First-principles data

| compound | symmetry | system | method | remark | E_f [eV/atom] |
|---|---|---|---|---|---|
| trigonal MnTe₂ | #164 | two-dimensional (2D) nanosheet, 1 layer | HSE | doubtful: it includes the strain energy of another functional's geometry | -0.3 |